C_i near the SiO2/4H-SiC(1-100) interface, 1.0 Å past interface 1 into the amorphous SiO2, for q = +2 bound to 1 C + 1 O, for q = -2 bound to 1 O
functional: HISS
remark: one site in one model; shallow levels aren't counted; includes a wider rearrangement of the stack; its rebonding leaves an atom further out short of a bond
favoured charge state with the Fermi energy at the 4H-SiC VBM: 1 e
stable charge state at the CBM of 4H-SiC: -1 e